RbCu₂VS₄ in Ama2, #40, Cl on the S site (next to 2 Cu and 1 V), 1 in every 16 substituted; HSE; ΔE_sub: -0.29 eV
Ta₄MoS₃Se₇ in Cm, #8, Sb on the S site (site 1 of 3), 1 in every 9 substituted; vdW-DF-cx (remark: doubtful: it includes the strain energy of another functional's geometry); ΔE_sub: 2.79 eV
Sc₃GaO in Pm-3m, #221, S on the O site, 1 in every 7 substituted; vdW-DF2 (remark: doubtful: it includes the strain energy of another functional's geometry); ΔE_sub: 4.37 eV
In₆AsSb₅ in P1, #1, Ga on the In site (site 3 of 6), 1 in every 18 substituted; DFT-LDA (remark: doubtful: it includes the strain energy of another functional's geometry); ΔE_sub: -0.09 eV
Cu₂Al₂S₃Se in C2, #5, Co on the Cu site, 1 in every 8 substituted; GGA-PBEsol; ΔE_sub: 1.12 eV
Ta₄CN₃ in P-6m2, #187, O on the N site (site 1 of 2), 1 in every 12 substituted; MS-B86bl; ΔE_sub: -1.43 eV
LaPdGa₅ in P4/mmm, #123, Ce on the La site, 1 in every 4 substituted; MACE-MPA-0 (machine-learned potential); ΔE_sub: -0.04 eV
Ba2MgUO6 in Fm-3m, K substituting for Ba, 1 in 8; r2SCAN+D4; ΔE_sub: 4.57 eV
SnGeO₄ in Cmmm, #65, S on the O site (next to 2 Ge and 1 Sn), 1 in every 16 substituted; r2SCAN+D3(BJ) (remark: doubtful: it includes the strain energy of another functional's geometry); ΔE_sub: 4.11 eV
ilmenite-type ZnSnO₃ in R-3, #148, Se on the Sn site, 1 in every 8 substituted; DFT-LDA (remark: doubtful: it includes the strain energy of another functional's geometry); ΔE_sub: 3.90 eV
Ge₄SeTe₃ in Cm, #8, As on the Te site (site 2 of 2), 1 in every 9 substituted; r²SCAN; ΔE_sub: 0.46 eV
Cs3SbTe3 in R3m, Zn substituting for Sb, 1 in 4; MACE-MPA-0+D3(BJ) (machine-learned potential); ΔE_sub: 0.18 eV
Y₇Au₂Te₂ in Imm2, #44, Ag on the Au site, 1 in every 6 substituted; r2SCAN+rVV10+SOC (remark: doubtful: it includes the strain energy of another functional's geometry); ΔE_sub: 1.57 eV
In₄Al₄P₃As₅ in Cm, #8, Mg on the In site (site 2 of 4), 1 in every 8 substituted; optB88-vdW (remark: doubtful: it includes the strain energy of another functional's geometry); ΔE_sub: -0.26 eV
Ti4Rh3Co in P4/mmm, Zr substituting for Ti (13-fold site), 1 in 16; r2SCAN+rVV10 (remark: doubtful: it includes the strain energy of another functional's geometry); ΔE_sub: 0.45 eV
EuIrAl₄Si₂ in P4/mmm, #123, Rh on the Ir site, 1 in every 4 substituted; HSE (remark: doubtful: it includes the strain energy of another functional's geometry); ΔE_sub: 0.06 eV
W₂RuNi in P4/mmm, #123, Ir on the Ru site, 1 in every 8 substituted; MACE-MPA-0 (machine-learned potential); ΔE_sub: -0.49 eV
Ga₃Al₂BAs₆ in P1, #1, Zn on the Al site (site 1 of 2), 1 in every 4 substituted; r2SCAN+D3(BJ)+SOC (remark: doubtful: it includes the strain energy of another functional's geometry); ΔE_sub: 1.12 eV
BaSn₃O₄ in P-62c, #190, Au on the Sn site, 1 in every 12 substituted; r2SCAN+rVV10 (remark: doubtful: it includes the strain energy of another functional's geometry); ΔE_sub: 4.21 eV
Cr₃Ir in Pm-3n, #223, Pt on the Ir site, 1 in every 8 substituted; HSE; ΔE_sub: 0.40 eV
InAlAsSb in P3m1, Pb substituting for In (next to 1 As and 3 Sb), 1 in 8; PET-OMat-S (machine-learned potential); ΔE_sub: 0.77 eV
Mg2RuPt9 in P4/mmm, Ir substituting for Pt (site 3 of 4), 1 in 18; r²SCAN; ΔE_sub: 0.73 eV
Co₃Si in P6₃/mmc, #194, Mo on the Co site, 1 in every 18 substituted; GGA-PBEsol; ΔE_sub: 0.53 eV
Cs₂KMoF₆ in Fm-3m, #225, Ra on the Cs site, 1 in every 6 substituted; BEEF-vdW (remark: doubtful: it includes the strain energy of another functional's geometry); ΔE_sub: 0.86 eV
Ge₃Si in Pmm2, #25, As on the Ge site (next to 4 Ge), 1 in every 24 substituted; HSE; ΔE_sub: 0.64 eV
La₄YSe₅ in I4/mmm, #139, Te on the Se site (next to 6 La), 1 in every 25 substituted; GGA-PBEsol; ΔE_sub: 1.12 eV
Y2Sc3AlN6 in C2, Ga substituting for Sc (site 2 of 3), 1 in 9; HSE; ΔE_sub: 4.02 eV
TiPt₂SSe₅ in P3m1, #156, Sb on the S site, 1 in every 4 substituted; PET-OMAD-S (machine-learned potential) (remark: doubtful: it includes the strain energy of another functional's geometry); ΔE_sub: 0.12 eV
SbSeCl, I on the Se site in a sheet, 1 in every 10 substituted; PET-OMat-S (machine-learned potential); ΔE_sub: 0.15 eV
scheelite ZrGeO₄, Se on the Ge site, 1 in every 4 substituted; r2SCAN+rVV10; ΔE_sub: 5.00 eV
LaCuIrGe₂ in I-4m2, #119, Rh on the Ir site, 1 in every 5 substituted; r²SCAN; ΔE_sub: -0.34 eV
Mn₂Ir₉Rh in P4/mmm, #123, Au on the Rh site, 1 in every 4 substituted; GGA-PBEsol; ΔE_sub: 1.34 eV